Simulation summary

PBEsol run on intermetallic TiTa2Mo (space group Pm-3m, No. 221) finished: volume = 16.6 Å³ per atom